Calculated properties

[r²SCAN] chalcopyrite silver aluminum selenide (space group I4̄2d), +0.5% uniaxial strain parallel to [001]: median optical excitation energy = 5.845 eV, E_strained − E_unstrained = 0.053 meV atom⁻¹, uniaxial normal stress (compression negative) = 0.142 GPa
[HSE] tantalum phosphide (space group Cmcm) (remark: doubtful: it includes the strain energy of another functional's geometry): ΔEf = -0.71 eV/atom